Calculated properties

crystal, symmetry, functional, elastic Debye temperature [K]
Zr₃MoC₂N₂, No. 8, DFT-PBEsol, 671.6
TaMoO4, Cmmm, DFT-PBEsol, 547.4
Li2PbGeSe4, I-42m, DFT-PBEsol, 206.3
MoPb₃O₈, No. 71, SevenNet-l3i5 (machine-learned potential), 281.8
Cd₂SnPbPAs₃, No. 1, DFT (r2SCAN), 221.7
Y₂Cu₄Al₃Ga, No. 38, PET-OMAD-S (machine-learned potential), 241.7
CoPd₂PtSe₆, No. 148, hybrid DFT (HSE06), 215.0
HfZrPtAu, No. 99, DFT-PBEsol, 266.0
TaIr2Ga, I4/mmm, DFT-PBEsol, 304.8
ZnInPS, No. 160, DFT-PBEsol, 310.4
InGa₄As₄Sb, No. 44, PET-OMAD-S (machine-learned potential), 271.8
Zr₂AlSi₂, No. 71, DFT-PBEsol, 520.8
Zr₆RuSe₂, No. 189, DFT-PBEsol, 347.6
Y₆P₂As₃Sb, No. 12, DFT (r2SCAN), 364.6
TaW₂, No. 11, DFT-PBEsol, 348.7
Ag2Al2STe3, C2, DFT (r2SCAN), 207.9
ordered YTe₀.₅S₀.₅, No. 160, DFT-PBEsol, 335.5
Sc6Au5Ag, Cmmm, DFT-PBEsol, 241.1
La3Ni3Ge2, Cmcm, DFT-PBEsol, 187.1
Ba₄Cu₃, No. 12, DFT (r2SCAN), 134.6
LiAg₄Cu, No. 38, PET-MAD-S 1.6 (machine-learned potential), 236.6
Ga₂AlNAs₂, No. 8, DFT-PBEsol, 399.4
CuAgGa₄As₂Te₄, No. 21, optPBE-vdW, 216.4
ScZrRuIr, No. 44, DFT (r2SCAN), 374.5
Cd₃Zn₃Te₄Se₂, No. 8, PET-OMat-S (machine-learned potential), 191.3
ZrCuGa, Pnma, DFT-PBEsol, 403.0
Ti₃MoC₄, No. 12, DFT-PBEsol, 909.0
LiAuHg4In2S8, Pm, MACE-MPA-0 (machine-learned potential), 164.8
BaNi₃P₂, No. 12, DFT-PBEsol, 355.3
La₂Mn₂CGe₂, No. 12, DFT (r2SCAN), 332.1
Ti₈Ta₄Co₃Ni, No. 139, EAM (force field), 268.8
ordered Hf₀.₂₅Ti₁.₇₅N, No. 44, DFT-PBEsol, 622.9